tetragonal Al1 Mn1 Pb1 [P4/nmm, No. 129], on the lattice of MnAlGe
functional: r²SCAN
net magnetization: 0.62 μB/atom

orthorhombic Fe1 Mn1 Ni1 Pt1 [Pmmm, No. 47], at 3 GPa
functional: LDA
DOS within ~0.4 eV of E_F: 1.094 states/eV per atom
maximum spin magnetic moment on a single atom: 2.832 Bohr magnetons

tetragonal Al2 Ba1 O6 Zr1 [P4/mmm, No. 123]
functional: MACE-MPA-0 (machine-learned potential)
elastic tensor component C44: 125.8 GPa
Poisson's ratio (Hill): 0.241
longitudinal wave speed c_L in a polycrystal: 7.459 km s⁻¹
transverse wave speed c_T in a polycrystalline solid: 4.356 km s⁻¹
elastic Debye temperature θ_D: 649.1 K

rhombohedral ordered Cd0.6Zn0.4Se0.4Te0.6 [R3m, No. 160]
functional: MACE-MPA-0+D3(BJ) (machine-learned potential)
average volume per atom: 29.9 A^3/atom

WCr2PtC [P4/mmm], -0.5% biaxial strain in the (001) plane
functional: SevenNet-l3i5 (machine-learned potential)
elastic strain energy: 0.979 meV per atom
average in-plane stress (tensile positive): -2.518 GPa

monoclinic Br5 Lu2 [P2_1/m, No. 11], -1.5% uniaxial strain along [010]
functional: rVV10
elastic strain energy: 1.096 meV per atom
σ_uniaxial (tensile > 0): -0.862 GPa

Nb6Cr2Sn [Imm2], -3% biaxial strain in the (001) plane
functional: WC
DOS within ~0.2 eV of E_F: 1.037 states/eV per atom

tetragonal Co2 Mg3 Mn1 [P4/mmm, No. 123], on the lattice of MnCo2Tl3
functional: SevenNet-0 (machine-learned potential)
elastic tensor component C44: 32.62 GPa
Poisson's ratio (Hill): 0.142
longitudinal wave speed c_L in a polycrystal: 3.529 km s⁻¹
transverse wave speed c_T in a polycrystalline solid: 2.280 km s⁻¹
elastic Debye temperature θ_D: 282.8 K

stannite copper cadmium germanium selenide [I-42m, No. 121], -1% biaxial strain in the (001) plane
functional: PET-OMat-S (machine-learned potential)
elastic strain energy: 0.980 meV per atom
average in-plane stress (tensile positive): -0.659 GPa

hexagonal Ag3 In1 Sn2 [P6/mmm, No. 191]
functional: PBEsol
heat of formation: 0.03 eV atom⁻¹

TiSHCl [R3m]
functional: HSE06+D3(BJ)
calculated energy gap: 2.05 eV

rhombohedral As3 In7 N1 Sb3 [R3m, No. 160]
functional: MACE-MPA-0 (machine-learned potential)
remark: without LO-TO splitting
highest phonon wavenumber at q = 0 (without LO–TO splitting): 485 1/cm

tetragonal Al2 B2 Mn1 [P4/mbm, No. 127]
functional: SevenNet-0 (machine-learned potential)
remark: without LO-TO splitting
highest phonon wavenumber at q = 0 (without LO–TO splitting): 858 1/cm

rhombohedral Mo3 N7 Ti2 Zr2 [R3m, No. 160]
functional: PET-OMat-S (machine-learned potential)
heat of formation: -1.08 eV atom⁻¹

monoclinic ordered Y2Sn0.5Ge0.5Se [P2/m, No. 10]
functional: r²SCAN
calculated energy gap: 0.00 eV

Co4NiPt4Cu [Cm], at 1.5 GPa
functional: HSE12s
DOS within ~0.2 eV of E_F: 0.320 states/eV per atom
DOS spin polarization near E_F: -20.98 %
maximum spin magnetic moment on a single atom: 2.504 Bohr magnetons

Co2NiCuAl4 [Pmm2]
functional: LDA
remark: doubtful: it includes the strain energy of another functional's geometry
heat of formation: -0.58 eV atom⁻¹

monoclinic C22H8NiO6S12 [P2_1/c, No. 14], at 1.5 GPa
functional: HSE06+D3(BJ)
calculated minimum direct band gap: 0.852 eV

cubic Al1 Ni4 U1 [F-43m, No. 216], +2% biaxial strain in the (001) plane
functional: r²SCAN
remark: without LO-TO splitting
highest phonon wavenumber at q = 0 (without LO–TO splitting): 366 1/cm

rhombohedral lanthanum orthoferrite [R-3c, No. 167], -2% uniaxial strain along [11-20]
functional: r²SCAN
unit-cell parameter a: 5.608 Å
c lattice constant: 13.52 Å
D_calc: 6.657 g/cm3
average nearest-neighbor distance: 2.079 Å
shortest La nearest-neighbour distance: 2.394 Å
longest La–X distance (X = first-shell neighbor): 2.915 Å
measured: unstrained LaFeO3 (orthorhombic perovskite, Pbnm, Pnma): density = 6.705 g/cm³ (powder, XRD Rietveld refinement)

Mo3VS8 [P-6m2], +1.5% biaxial strain in the (0001) plane
functional: rev-vdW-DF2
DOS within ~0.4 eV of E_F: 0.170 states/eV per atom
DOS spin polarization near E_F: -20.64 %
maximum spin magnetic moment on a single atom: 0.681 Bohr magnetons
elastic strain energy: 6.088 meV per atom
average in-plane stress (tensile positive): 3.730 GPa

tetragonal Al2 Cr5 Ti1 [P-4m2, No. 115]
functional: HSE06
DOS within ~0.2 eV of E_F: 0.330 states/eV per atom

monoclinic Bi2 Cu1 F1 S3 [P2_1/m, No. 11], +2% uniaxial strain along [010], other dimensions held
functional: HSE06
calculated minimum direct band gap: 0.838 eV

hexagonal Rh2 Ru1 Sn3 U3 [P-6, No. 174], +1% biaxial strain in the (0001) plane
functional: PBEsol
DOS within ~0.2 eV of E_F: 1.891 states/eV per atom
DOS spin polarization near E_F: 87.38 %
maximum spin magnetic moment on a single atom: 1.844 Bohr magnetons
elastic strain energy: 2.046 meV per atom
average in-plane stress (tensile positive): 1.523 GPa